{"formula": "3C-SiC", "sg": "F-43m", "case": "Ta incorporated on the C sublattice (TaC), net charge +3, off-centre Ta in the optimised geometry, akin to an interstitial with an adjacent vacancy", "xc": "HSE06 hybrid DFT", "on-site spring constant k_min of tantalum in the most compliant direction [eV/Å²]": 28.2, "on-site force constant of Ta along the intermediate principal axis [eV/Å²]": 41.3, "largest eigenvalue of the on-site force-constant matrix of Ta [eV/Å²]": 41.3}